According to DFT (r2SCAN), KSc4SbAs2Te2 [R-3m] has a bulk elastic modulus of 56 GPa.